DFT results

With MACE-MPA-0 (machine-learned potential), we obtain for CrPtNi3 (C2/m) a volume per atom of 12 Å3/atom.